* wurtzite GaN [P63mc], Ga on N's site, charge 0, spin 1, about C3v symmetry, nucleus: Ga with 3 N at 1.96 to 1.97 Å and 1 Ga at 2.22 Å, 2.22 Å from the atom with the most spin: HSE06 (remark: the isotropic part lacks core polarization) ⁶⁹Ga principal hyperfine coupling constant (smallest in magnitude) -76.8 MHz, intermediate-magnitude principal value of the ⁶⁹Ga hyperfine tensor -76.8 MHz, largest-magnitude principal value of the ⁶⁹Ga hyperfine tensor -81.0 MHz
* single gas-phase pair of neutral B and Re atoms, lowest state found, E(AB) − E(A) − E(B): scalar-relativistic MP2 (remark: not checked against measurements) pair interaction energy at an interatomic distance of 0.2 Å 5995.1 eV, pair interaction energy at an interatomic distance of 0.25 Å 3650.5 eV, pair interaction energy at an interatomic distance of 0.3 Å 2384.2 eV, pair interaction energy at an interatomic distance of 0.35 Å 1617.1 eV, pair interaction energy at an interatomic distance of 0.4 Å 1123.2 eV, pair interaction energy at an interatomic distance of 0.45 Å 798.7 eV
* gas-phase dissociation HfBr(NMe2)3 → Hf(NMe2)3 + Br: r2SCAN-D4//ωB97X-D3(BJ) (remark: not checked against measurements) BDE(0 K) 5.02 eV
* TiN(001)/a-HfO2/TiN(001) stack, interface no. 2: HSE06 (remark: one small model of the interface; this method failed its lab check) n-type Schottky barrier height (metal Fermi level to oxide CBM) 1.01 eV
* Ir [Fm-3m, #225], (1 1 1) surface: r2SCAN+rVV10//rev-vdW-DF2 (remark: not checked against measurements) surface formation energy 2.97 J/m^2
* amorphous indium gallium zinc oxide with an atomic ratio of In:Ga:Zn = 3:1:2, In atom (neighbours O at 2.06, 2.10, 2.11, 2.12 and 2.29 Å; nearest metal Ga at 3.06 Å; 2.41 Å from the defect) at an O vacancy (charge +2; the missing O was bonded to 3 In and 1 Zn; nearest metals In at 2.4 Å, In at 2.5 Å, In at 2.6 Å, Zn at 2.8 Å and In at 3.5 Å): r²SCAN (remark: such values missed their lab check, which had only other elements; a learned potential made the glass) ¹¹⁵In nuclear quadrupole coupling constant (C_Q) 311 MHz, EFG asymmetry parameter η 0.55
* the reaction RuH(PF2)2(PF3)* → Ru(PF2)2(PF3)* + H* on Ru(0001): r2SCAN+rVV10//rev-vdW-DF2 (remark: this method puts whole depositions too far uphill; a ligand is bound by another atom than usual) ΔE_rxn (species adsorbed separately) -0.37 eV
* bare m-HfO2(001) surface, ordered monolayer of the thiol C2H6S (R-SH → RS* + H*, R = ethyl, H* on a surface anion), packing density 2.53 molecules/nm², 2 per supercell: rev-vdW-DF2 (remark: this kind of calculation missed its lab check) d_SAM (top uncoated-surface atom to top adsorbate atom, excl. H) 2.9 Å
* Cl_i in a-InGaZnO4, charge -1, as a chloride ion, with Cl bonded to Ga at 2.59 Å, Zn at 2.60 Å, In at 2.65 Å, In at 2.86 Å: r²SCAN (remark: a learned potential made the glass) highest harmonic vibrational frequency of the defect atoms (host fixed) 252 1/cm, Bader charge on that Cl atom -0.69 e
* the gas-phase dissociative ionization e⁻ + MoCl3(OtBu) → MoCl3 + OtBu⁺ (rearranged) + 2 e⁻: PBE0-D3(BJ)//ωB97X-D3(BJ) (remark: not checked against measurements) thermochemical threshold at 0 K 9.31 eV
* CO adsorption on fluorinated β-Ga2O3(010) (2.9 F_t and 8.7 F_br per nm²), coverage 0.73 × 10¹⁴ cm⁻², molecular state: ωB97M-V//r2SCAN+rVV10 (remark: not checked against measurements; the surface is metastable, as it has a lower form) adsorption energy E_ads (negative = exothermic) -0.71 eV
* a-SiO2 with a surface OH coverage of 4.1 per nm², reaction O-H* + RuO4 → O-RuO3(OH)* at a full inhibitor layer of butylphosphonic acid (bound by BuPO3H2 + OH* → PC4H10O3* + H2O; 3.4 per nm²), 1.45 nm² supercell: optB88-vdW//r2SCAN+rVV10 (remark: not checked against measurements; one patch of a glass that a learned potential made; the slab has a lower form) ΔE_TS (vs. separated reactants) 1.37 eV, ΔE‡ (from the adsorbed state) 2.11 eV, change in transition-state energy due to the inhibitor (inhibited − uninhibited, most favorable site on each) 0.83 eV, ΔE_rxn (separated reactants → adsorbed products) 1.38 eV
* amorphous Al2O3 with 7.2 OH per nm², reaction O-H* + MoOCl4 → O-MoOCl3* + HCl at a full inhibitor layer of aniline (bound by aniline + OH* → C6H6N* + H2O; 4.5 per nm²), less one molecule per cell,, 1.11 nm² cell, gas at 10 Pa: transition-state theory on r2SCAN+rVV10 (remark: not checked against measurements; from a constrained structure, not a true saddle; one patch of a glass that a learned potential made; the slab has a lower form; the true top may be higher; with estimated vibrations) base-10 logarithm of the Arrhenius A factor for reaction from the adsorbed precursor state in s⁻¹ at 400 °C 13.2, log10 of the surface reaction rate constant relative to the adsorbed state, k in s⁻¹, T = 400 °C -1.0
* otherwise clean AlN(11-20), reaction NH2* → NH* + H* (decomposition of an adsorbed fragment; the group's H moves to a surface N atom that is three or more bonds from its site, and its N atom bonds to a surface Al atom that is two bonds from its site) at two bonded surface atoms (Al-NH2 and N-H), 1.07 nm² supercell: transition-state theory on HSE06-D3(BJ)//r2SCAN+rVV10 (remark: r2SCAN+rVV10 missed its lab check on barriers) log₁₀(k/s⁻¹) for barrier crossing at 1100 °C 6.3, log₁₀(k/s⁻¹) for barrier crossing at 1350 °C 7.3, log₁₀(k/s⁻¹) for barrier crossing at 1600 °C 8.0
* zinc-blende AsGa [F-43m, #216], Fe_{i} center, q = +1, 2S = 3, no scattering by free electrons or holes: r2SCAN + T-matrix and Boltzmann transport (remark: this method missed its lab check on dopants that give free carriers; the defect's scattering is probably a little low; leaves out scattering by the defect's spin or reorientation) k_L (300 K, defect conc. 1e17 cm⁻³) 42.4 W/m·K, lattice thermal conductivity (LTC) with 1 × 10^18 defects/cm^3 at T = 300 K 41.4 W/m·K, phonon thermal conductivity at 300 K and a defect density of 1 × 10¹⁹ cm⁻³ 36.5 W/m·K, κ_latt(300 K) at a defect concentration of 1×10²⁰ cm⁻³ 23.3 W/m·K, κ_L at 300 K with 1 × 10²¹ defects/cm³ 9.54 W/m·K
* SiH(NMe2)3 adsorbed on Ge(100)-(2×1), with one Cl on each dimer atom, coverage 0.78 × 10¹⁴ cm⁻², molecular state: r2SCAN+rVV10 (remark: the gap nearly closes, so it's sensitive to the cell and method) surface deformation energy 0.01 eV, E_def(adsorbate) 0.03 eV, adsorbate-slab interaction energy, excluding deformation energies -0.54 eV, E_c^nl contribution to E_ads -0.37 eV
* TiAlN2 [I41/amd], Zn migration by the vacancy mechanism, an ordered alloy, on N's site, paired with a vacancy of N: optB86b-vdW on r2SCAN geometries (remark: not checked against measurements; activation energies built on it missed their lab check) 3D migration barrier 3.32 eV, highest saddle-point energy for solute jumps, relative to the most stable solute–vacancy pair 0.81 eV
* the reaction SiCl2N(C(CH3)(NCH(CH3)2))(CH(CH3)2)* → iPr-amd* + SiCl2* on Ni-terminated δ-Ni2Si(100) (axes b < a < c), iPr-amd: N,N'-diisopropylacetamidinate: rev-vdW-DF2 (remark: not checked against measurements) ΔE_rxn (species adsorbed separately) -0.16 eV
* native copper oxide modeled as Cu2O(100) with 5.6 bridging OH nm⁻², reaction O-H* + Hf(NEtMe)4 → O-Hf(NEtMe)3* + HNEtMe (Hf(NEtMe)4 = tetrakis(ethylmethylamido)hafnium), 1.43 nm² supercell: HSE06-D3(BJ)//r2SCAN+rVV10 (remark: not checked against measurements) ΔE_rxn (separated reactants → adsorbed products) -2.45 eV, ΔE_rxn (separated reactants → separated products) -2.04 eV, desorption energy of the gaseous by-product 0.41 eV
* gas-phase ion-pair dissociation e⁻ + GaCl2(OH2) → GaCl(OH2)⁺ + Cl⁻ + e⁻: PBE0-D3(BJ)//ωB97X-D3(BJ) (remark: not checked against measurements) thermochemical threshold at 0 K 7.41 eV
* D022 Al3V, at the r2SCAN equilibrium geometry: r²SCAN resistivity–mean free path product for transport along a, constant-λ approximation 113 ×10⁻¹⁶ Ω m², ρλ along the c axis at constant λ 64.3 ×10⁻¹⁶ Ω m², ρλ (constant λ, from direction-averaged σ) 90.1 ×10⁻¹⁶ Ω m²
* 4H-SiC [P63mc], vacancy of Si, 4H polytype, charge -1, spin 3/2, on the hexagonal site of Si, about C3v symmetry, nucleus: C with 4 Si at 1.88 to 1.91 Å, 2.96 Å from the atom with the most spin, mean of 3 alike: DD-PBE0 on HSE06 geometries isotropic ¹³C hyperfine coupling constant 5.05 MHz, dipolar part of the ¹³C hyperfine interaction, (A∥ − A_iso)/2 1.17 MHz, spin density integrated over the atom's Voronoi cell 0.031 electrons
* aqueous cleavage of the Si-O bond of Si(OSi(OH)3)2F-OSi(OH)3 (a cluster model of SiO2) by water (helped by H3PO4), 3 additional explicit water molecules, 1 M etchant, associative mechanism: PBE0-D3(BJ)/SMD//B3LYP-D4 (remark: this method missed its lab check; the change with temperature is unreliable) log10 of the Eyring rate constant per bond (s⁻¹) at 80 °C and 1 M etchant 1.2, log10 of the Eyring rate constant per bond (s⁻¹) at 160 °C and 1 M etchant 0.9
* bare Mo(110) versus methylated amorphous SiO2 (a model of SiOCH), with 2.8 Si-CH3 and 1.4 OH per nm², initial uptake of bis(ethylcyclopentadienyl)ruthenium after the inhibitor bis(dimethylamino)dimethylsilane (100 Pa; a layer with a one-molecule gap in each cell wherever it stays, which leaves SiOCH with none), precursor pressure of 10 Pa: transition-state theory on optB88-vdW//r2SCAN+rVV10 (no better than guessing on published processes) (remark: r2SCAN+rVV10 missed its lab check on sticking probabilities; first steps on ideal surfaces, not a film's selectivity; one patch of a glass that a learned potential made; the limits are for a further step that takes 1 s or no time; the slab may have a lower form; this approach missed its lab check on selectivity; uptake on Mo(110) may be too high; uptake on SiOCH may be too high) lower bound on the orders of magnitude by which uptake is faster on Mo(110) than on SiOCH at 150 °C 14.4, upper limit of the log10 uptake-rate ratio Mo(110)/SiOCH at 150 °C 18.1